DFT results

Within DFT (PBEsol), AgPt₄ (R3̄m) is found to have a volume per atom of 15.3 Å3/atom.

a CuNb₂(1 0 1) slab (I4/mcm) (slab thickness = 13.3 Å) was studied in r²SCAN+SOC, where its work function φ equals 4.13 eV.

A substitutional C impurity at the P site in InK₂NaP₂ (C2/c) (sublattice concentration 1/8) was studied in hybrid DFT (HSE06), where its computed largest Eg near the Fermi energy equals 1.367 eV, its computed ε(lowest unoccupied) − ε(highest occupied) equals 1.367 eV, its total magnetic moment per cell equals 1 μB and its maximum spin magnetic moment on a single atom equals 0.593 μB.

A neutral W-site vacancy (site 1 of 3) in Mo₂NbTaW₄ (P4̄m2) (periodic cell with 32 atoms) was studied in DFT (PBEsol), where its DOS within ~0.4 eV of EF equals 0.620 states/eV per atom.

Within DFT (PBEsol), a (100)-oriented slab of BaCuFS (approx. thickness 8 Å, Br instead of the outermost F) is found to have an electron affinity χ of 3.20 eV.

Within r²SCAN+D3(BJ), a sheet of TiPtSe4 (C2/m) (3 layers) is found to have an ionisation energy of 5.53 eV.

Hf₂N₂SnTiZn₂ (Amm2) was studied in hybrid DFT (HSE06), where its formation energy equals -0.40 eV atom⁻¹.

A substitutional Na impurity at the Si site in Heusler Fe₂MnSi (sublattice concentration 1/8) was studied in DFT (PBEsol), where its unit cell dimension a equals 5.545 Å, its mean distance between the dopant and its 8 nearest neighbours equals 2.516 Å and its ΔV_atom/V_atom equals 1.391 %.

A substitutional Ta impurity at the vanadium site (site 3 of 5) in RuV₁₁ (C2/m) (sublattice concentration 1/22) was studied in DFT (r2SCAN), where its DOS within ~0.4 eV of EF equals 1.246 states/eV per atom.

Ni substituting for Pt (site 1 of 5) in VPt14Zn (P4/mmm) (1 in 28) was studied in HISS, where its DOS within ~0.4 eV of EF equals 0.495 states/eV per atom, its spin polarization ratio near the Fermi energy equals -25.36 %, its total magnetic moment per cell equals 6.09 μB and its maximum spin magnetic moment on a single atom equals 1.849 μB.

In₂STe (Pmn2₁) was studied in DFT (PBEsol), where its aggregate shear-wave velocity VS equals 1.728 km/s and its Debye characteristic temperature from elastic data equals 189.5 K.

CrRu₃ (P6̄m2) was studied in vdW-DF-cx, where its DOS within ~0.2 eV of EF equals 0.988 states/eV per atom and its average band velocity magnitude at EF equals 4.339 10⁵ m/s.